Computed values

Within transition-state theory on optB88-vdW//r²SCAN+rVV10, the reaction MoCp2H2 → C10H11Mo* + H* (by C-H scission; MoCp2H2 = bis(cyclopentadienyl)dihydridomolybdenum) at a full inhibitor layer of acetylacetone (enol) (bound by Hacac → C5H7O2* + ½ H2; 3.3 per nm²) on bare molybdenum(110) (1.54 nm² supercell, gas pressure 10 Pa) (remark: not checked against measurements; a higher saddle may lie on the way; with estimated vibrations) is found to have an Arrhenius activation energy referenced to the adsorbed state at 250 °C of 3.58 eV, a log10 of the surface reaction rate constant relative to the adsorbed state, k in s⁻¹, T = 250 °C of -22.6 and a log10 of the reaction probability at 250 °C of -33.7.
The reaction O-H* + InMe3 → O-InMe2* + CH4 (InMe3 = trimethylindium) at a full inhibitor layer of (dimethylamino)trimethylsilane (bound by SiMe3(NMe2) + H* → SiC3H9* + C2H7N; 2.8 per nm²) on OH-terminated amorphous SiO2 (4.1 OH nm⁻²) (slab cell with a surface area of 1.45 nm²) was studied in r²SCAN+rVV10 (remark: one patch of a glass that a learned potential made; the slab has a lower form), where its Bader net atomic charge of the reacting O at the saddle point equals -1.52 e, its Bader net atomic charge of the reacting H at the saddle point equals 0.45 e, its Bader net atomic charge of the reacting In at the saddle point equals 1.39 e and its Bader net atomic charge of the reacting C at the saddle point equals -0.45 e.
H(i) in monoclinic zirconium(IV) oxide (spin-polarized, total moment 0 μB at charge state +1 and 1 μB at charge state 0) was studied in DD-r²SCAN (remark: one charge is never the lowest (negative U); such values missed their lab check), where its vertical absorption energy for exciting an electron from the defect at charge 0 to the conduction band equals 1.48 eV.
W_Cu in the outermost atomic layer of Cu(110) was studied in BEEF-vdW on rescaled rev-vdW-DF2 geometries (remark: the same calculation in rev-vdW-DF2 missed its lab check on pure metals; magnetic, but relaxed without spin), where its substitutional formation energy E_form (W supplied by solid tungsten, Cu removed to solid copper) equals 3.65 eV and its solute segregation energy (zero at the corresponding site 3.7 Å deep, negative where this site is more stable) equals 1.49 eV.
the gas-phase abstraction Ir(EtCp)(chd) + CH3 → Ir(cyclo[C(CH2CH2)CHCHCHCH])(chd) + CH4 (chd: 1,3-cyclohexadiene) was studied in ωB97M-V//ωB97X-D3(BJ), where its transmission coefficient κ (Eckart tunneling, highest TS, 100 °C) equals 16, its transmission coefficient κ (Eckart tunneling, highest TS, 200 °C) equals 4.8, its transmission coefficient κ (Eckart tunneling, highest TS, 300 °C) equals 2.8 and its transmission coefficient κ (Eckart tunneling, highest TS, 400 °C) equals 2.1.
the O2 interstitial in amorphous In2O3 (void-adjacent site where it sits as triplet O2 in charge state 0, one O not bonded to any metal, the other bonded to In at 2.62 Å) was studied in r2SCAN meta-GGA (remark: a learned potential made the glass; not checked against measurements, and a related check on crystals missed; one site in one model), where its (0/−2) CTL below the CBM equals 0.08 eV.
An O atom (neighbours Ga at 1.83 Å (which has 3 O), Zn at 1.97 Å (4 O), Ga at 2.11 Å (5 O); 2.0 Å from the defect) at an O vacancy holding one H (charge 0; as H on metal; the missing O was bonded to 2 Ga and 2 Zn; nearest metals Zn at 1.9 Å, Zn at 2.0 Å, Ga at 2.4 Å, Ga at 2.4 Å and Zn at 3.1 Å) in gallium zinc oxide (amorphous, 1 Ga per 1 Zn) was studied in LAK on r²SCAN geometries (remark: a learned potential made the glass; this form is never the stable one in HSE06), where its spin-up minus spin-down s-electron count in the atomic PAW sphere equals 0.010 electrons and its spin-up minus spin-down p occupancy of the atom's PAW sphere equals 0.114 electrons.
Within rev-vdW-DF2, the dissociation of adsorbed NH2N into adsorbed NHN and H on W(110) is found to have a N-H separation at the saddle point for the dissociating bond of 1.42 Å, a modulus of the imaginary harmonic frequency of the transition structure on a rigid slab of 1392 1/cm, a Bader charge on the adsorbate in the transition state (net) of -1.12 e and a zero-point vibrational energy correction to the forward reaction barrier of -0.22 eV.
Within r²SCAN on HSE06 geometries, the (Au(Si)–C(i)) defect complex in diamond cubic elemental silicon [#227] (charge 0, spin 3/2, about Cs symmetry, nucleus: C with 3 Si at 1.81 to 1.83 Å, part of the defect and with the most spin) (remark: a state with opposed spins is lower; the ground state is unsure) is found to have a N↑ − N↓ in the atom's Voronoi cell of 0.581 electrons.
Within HSE06 ΔSCF on r²SCAN+rVV10 geometries, an N atom (bonded to 2 C and Hf; accepting an H bond from O; one of 2 alike) of intact adsorbed Hf(NMe2)4 on amorphous InGaZnO4 with a surface OH density of 6.9 nm⁻² (θ = 0.86 nm⁻²) (remark: not checked against measurements; one small patch, and a learned potential made the glass; the surface is metastable, as it has a lower form) is found to have a N 1s core-electron binding energy shift (ΔCEBE) relative to N coordinated by 2 C and one Hf in the free TDMAH molecule of -0.42 eV.
Within ωB97X-D3(BJ), gaseous IrCp(CO)2⁻ (doublet, anion of: dicarbonyl(cyclopentadienyl)iridium) is found to have a min. Hirshfeld spin pop., single carbonyl ligand of 0.17 and a max. Hirshfeld spin population per carbonyl ligand of 0.25.
the reaction CH2C* → CHC* + H* on Si-terminated CoSi2(111) was studied in harmonic transition-state theory on rev-vdW-DF2 (remark: this method missed its lab check on barriers), where its log10 of the forward rate constant in s⁻¹ at 200 °C equals 2.0, its log10 of the forward rate constant in s⁻¹ at 300 °C equals 3.8, its log10 of the forward rate constant in s⁻¹ at 400 °C equals 5.0 and its log10 of the reverse reaction rate per site in s⁻¹ at unit coverages and 300 °C equals 4.4.
tetragonal MoNi4 [#87] (geometry optimized at the r²SCAN level) was studied in PBEsol + Boltzmann transport with a constant mean free path (remark: the same calculation in r2SCAN missed its lab check), where its apparent charge-carrier density from the modulus of the mean Hall constant at 295 K equals 7.31 ×10²² cm⁻³ and its ratio of Hall mobility to mean free path (in nm) at 295 K equals 0.801 cm²/(V s).
Within r²SCAN with HSE06 band edges, In(Ca) in cubic calcium difluoride (CaF2) [#225] (μ_i = μ_i(pure element) for every species) (remark: not checked against measurements) is found to have a midgap formation energy of 4.76 eV and a most stable charge state with the Fermi level at midgap of 1 e.
gaseous GeEt4⁺ (doublet, cation of: tetraethylgermane) was studied in ωB97X-D3(BJ), where its energy of zero-point vibrations equals 7.104 eV.
Within ωB97M-V/SMD//B3LYP-D4, the first transition state in the aqueous cleavage of the Ge-Cl bond of Ge(OH)3-Cl by HF2⁻ (3 further explicit waters, etchant at 1 mol/L, associative path; at this point: Ge-F forms and H transfer) is found to have a Wiberg bond index of the Ge–Cl bond to the leaving group of 0.76, an intrinsic atomic orbital (IAO) charge on the Ge center of 1.60 e, a partial charge on the leaving chlorine from intrinsic atomic orbital analysis of -0.42 e and a Wiberg bond index of the forming Ge–F bond of 0.16.
Within r2SCAN meta-GGA, a Ga atom (neighbours O at 1.83, 1.88 and 1.95 Å; H at 1.57 and 1.98 Å; nearest metal Zn at 3.02 Å; 1.57 Å from the defect) at an O vacancy holding two H (charge 0; as two H on metals; the missing O was bonded to 3 Ga; nearest metals Ga at 1.8 Å, Ga at 2.0 Å, Ga at 2.4 Å, Ga at 2.8 Å and Zn at 3.2 Å) in a-In–Ga–Zn–O with cation ratio In:Ga:Zn = 1:4:1 (remark: not checked against measurements; a learned potential made the glass; with the core hole its sign may differ) is found to have a Ga 1s binding energy shift without final-state effects, relative to the Ga average in the defect-free film of 0.13 eV and an initial-state contribution to the Ga 1s binding energy shift, referenced to the same atom with no defect present of -0.11 eV.
Within HISS, Ru(Al) in sapphire (aluminum(III) oxide) (spin-polarized, total moment 2 μB at charge state +1 and 1 μB at charge state 0) (remark: such values missed their lab check) is found to have an E_em for electron capture at q = +1 (vertical, if radiative) of 5.22 eV, a vertical absorption energy for exciting an electron from the defect at charge 0 to the conduction band of 7.39 eV, a vertical transition energy for radiative hole capture, initial charge state 0 of 2.05 eV and a vertical photoionization energy for hole emission from charge state +1 of 4.23 eV.
Within rev-vdW-DF2//r²SCAN+rVV10, the reaction O-H* + Hf(OtBu)4 → O-Hf(OtBu)3* + tBuOH (Hf(OtBu)4 = tetrakis(tert-butoxo)hafnium) at a full inhibitor layer of aniline (bound by aniline + OH* → C6H6N* + H2O; 4.2 per nm²), less one molecule per cell, on OH-terminated amorphous HfO2 (6.7 OH nm⁻²) (slab cell with a surface area of 1.19 nm²) (remark: not checked against measurements; a surface atom is drawn up, over an unknown barrier; an unconfirmed saddle; crowded by its periodic images; one patch of a glass that a learned potential made) is found to have an E_TS − E_IS, with the adsorbed state as initial state (IS) of 1.54 eV.
Within HSE06 on r²SCAN geometries, an O atom (neighbours In at 2.08 Å (which has 5 O), In at 2.10 Å (5 O), In at 2.13 Å (6 O); 2.52 Å from the defect) at an O vacancy holding one H (charge +1; as H on metal; the missing O was bonded to 3 In and 1 Zn; nearest metals In at 2.0 Å, In at 2.2 Å, Zn at 2.3 Å, In at 2.4 Å and Zn at 3.2 Å) in a-In–Ga–Zn–O with cation ratio In:Ga:Zn = 4:1:1 (remark: such values missed their lab check; a learned potential made the glass) is found to have a ¹⁷O NMR quadrupolar coupling parameter C_Q of 2.89 MHz and an electric field gradient asymmetry parameter of 0.60.
Within DD-RSH-CAM, B(O) in tetragonal barium metatitanate (lattice site of multiplicity 1 and Wyckoff letter b, bonded to 2 Ti, bond lengths averaging 2.05 Å) (remark: the perfect host is probably unstable at 0 K; this charge state isn't settled) is found to have a B–O nearest-neighbour bond length for charge +5 of 1.36 Å, a B displacement from the ideal lattice site, charge state +5 of 2.40 Å, a B–O nearest-neighbour bond length for charge +3 of 1.34 Å, a B displacement from the ideal lattice site, charge state +3 of 0.82 Å, a B–Ti nearest-neighbour bond length for charge -2 of 2.05 Å and a B displacement from the ideal lattice site, charge state -2 of 0.12 Å.
A Ga atom (bonded to 4 O; 2.73 Å from the defect) at an O vacancy holding two H (charge 0; as two H on metals; the missing O was bonded to 2 In and 1 Zn; nearest metals In at 2.1 Å, In at 2.1 Å, Zn at 2.2 Å, In at 3.2 Å and Zn at 3.2 Å) in a-In–Ga–Zn–O with cation ratio In:Ga:Zn = 5:1:3 was studied in r2SCAN meta-GGA (remark: not checked against measurements; a learned potential made the glass; with the core hole its sign may differ), where its Ga 1s binding energy shift without final-state effects, relative to the Ga average in the defect-free film equals -0.04 eV and its initial-state contribution to the Ga 1s binding energy shift, referenced to the same atom with no defect present equals 0.14 eV.
the Σ65 (740)[001] symmetric tilt grain boundary in fcc Ir was studied in PBEsol + Landauer transport (remark: the same calculation in r2SCAN missed its lab check), where its ASR (area-specific resistance) equals 0.538 fΩ m², its mean electron reflectivity equals 52.6 % and its Landauer–Büttiker conductance per unit area equals 0.9785 ×10¹⁵ S/m².
Within harmonic transition-state theory on optB88-vdW//rev-vdW-DF2, H transfer from adsorbed Cp to the Co/Si-terminated CoSi(100) surface to form cyclo[CCHCHCHCH]* and H* (remark: the same calculation in rev-vdW-DF2 missed its lab check on barriers; the barrier may be too low, as DFT didn't follow the whole path) is found to have a log10 of the forward rate constant in s⁻¹ at 200 °C of 0.3, a log10 of the forward rate constant in s⁻¹ at 300 °C of 2.5, a log10 of the forward rate constant in s⁻¹ at 400 °C of 4.0 and a log10 of the reverse reaction rate per site in s⁻¹ at unit coverages and 300 °C of 5.8.
EtNH2 adsorbed on Ru(0001), with a quarter layer of O in hcp hollows (2×2) (molecularly adsorbed at 0.99 per nm²) was studied in r²SCAN+rVV10, where its minimum N-Ru distance between adsorbate N and surface Ru equals 2.20 Å, its largest C-N bond length change upon adsorption equals 0.018 Å and its largest C-H bond length change upon adsorption equals -0.010 Å.
an isolated pair of neutral H and Ir atoms (lowest electronic state found) was studied in scalar-relativistic r²SCAN, where its E_HOMO at R = 0.3 Å equals -5.72 eV, its E_HOMO at R = 0.35 Å equals -5.55 eV, its E_HOMO at R = 0.4 Å equals -5.35 eV, its E_HOMO at R = 0.45 Å equals -5.17 eV, its E_HOMO at R = 0.5 Å equals -5.01 eV and its E_HOMO at R = 0.6 Å equals -6.50 eV.
Within DFT (PBEsol), Gd,Ce-codoped polar orthorhombic (Pca2_1) ZrO2 with Gd on 6.25% and Ce on 3.12% of the cation sites and compensating vacancies on 1.56% of the O sites (zero external stress, one Zr29Gd2CeO63 SQS supercell, one domain, index 1 for the long axis and 3 for the polar axis, pointing along P relative to fluorite) (remark: not checked against measurements) is found to have a C11 of 338 GPa, a C22 of 361 GPa, a C33 of 357 GPa, a C23 of 125 GPa, a C13 of 116 GPa and a C12 of 141 GPa.
the loss of one H atom from adsorbed Si2H6 to the Rh(111) surface, leaving SiH3SiH2* and H*, at a silicon precoverage of 9.9 atoms per nm² (lateral cell area: 1.01 nm²) was studied in harmonic transition-state theory on optB88-vdW//rev-vdW-DF2 (remark: the same calculation in rev-vdW-DF2 missed its lab check on clean surfaces' barriers), where its log10 of the forward rate constant in s⁻¹ at 200 °C equals 9.0, its log10 of the forward rate constant in s⁻¹ at 300 °C equals 9.4, its log10 of the forward rate constant in s⁻¹ at 400 °C equals 9.8, its log10 of the reverse reaction rate per site in s⁻¹ at unit coverages and 300 °C equals 1.6 and its log10 of the reactive sticking probability at 300 °C equals -1.8.
Within r2SCAN meta-GGA, Sb on In's site at the I2 stacking fault on (0001) in hexagonal indium mononitride (InN) [#186] (defect charge of 0) (remark: the charge may not stay on the guest) is found to have a Bader charge of Sb at the site nearest the fault plane of 2.23 e, a distance between antimony and its closest atom, for Sb on the site nearest the fault plane of 2.032 Å, a QTAIM charge of Sb at a site remote from the fault of 2.26 e, a distance between Sb and its closest neighboring atom, far from the fault of 2.029 Å and a ΔV_rel at a site remote from the fault plane of 4.8 Å^3.
Within ωB97M-V//ωB97X-D3(BJ), the gas-phase reaction e + MoSCl → MoCl + S⁺ + 2e (remark: not checked against measurements) is found to have a thermochemical onset at 0 K of 14.63 eV.
the reaction SiH2N(CH3)2* → SiHN(CH3)2* + H* on Si-terminated NbSi2(10-12) was studied in harmonic transition-state theory on RPBE//rev-vdW-DF2, where its log10 of the forward rate constant in s⁻¹ at 200 °C equals 9.2, its log10 of the forward rate constant in s⁻¹ at 300 °C equals 9.9, its log10 of the forward rate constant in s⁻¹ at 400 °C equals 10.4 and its log10 of the reverse reaction rate per site in s⁻¹ at unit coverages and 300 °C equals 9.2.
Within RPBE//r²SCAN+rVV10, the reaction S(surface) + O2(g) → 2 O(surface) + 1/2 S2(g) on O-substituted monolayer MoS2 (2.9 S replaced per nm², 2 O per replaced S) (A = 1.40 nm² per surface cell) (remark: not checked against measurements; a rebuilt layer, which a real surface needn't reach; this coverage is unstable against its neighbours, or a lower structure was missed) is found to have an average reaction energy from zero to this coverage of -0.94 eV.